Task: estimate the rev-vdW-DF2 result for the reaction Ru(C6H6)(chd)* + O* → Ru(cyclo[CH2CHCHCHCHCH])(C6H6)* + OH* on Ru(0001) (chd: 1,3-cyclohexadiene) (remark: this method missed its lab check).
Answer: barrier height from the separately adsorbed reactants 2.06 eV

Q: What does rev-vdW-DF2 give for the reaction MoF<sub>6</sub>* + B* → MoF<sub>5</sub>* + BF* on the Mo(111) surface (remark: this method missed its lab check; the path may rise further; only an estimate, as no saddle converged)?
A: The barrier height from the separately adsorbed reactants is 0.39 eV.